{"formula": "amorphous multicomponent oxide with In, Ga and Zn cations in a mole ratio of 1:1:2", "case": "Zn atom (bonded to 4 O; 3.28 Å from the defect) at an O vacancy (charge 0; the missing O was bonded to 2 In and 2 Zn; nearest metals Zn at 1.7 Å, In at 2.2 Å, In at 2.6 Å, Zn at 3.0 Å and Ga at 3.1 Å)", "xc": "r²SCAN", "remark": "such values missed their lab check; a learned potential made the glass", "nuclear quadrupole coupling constant C_Q of ⁶⁷Zn [MHz]": -14.0, "asymmetry parameter η of the electric field gradient tensor": 0.87}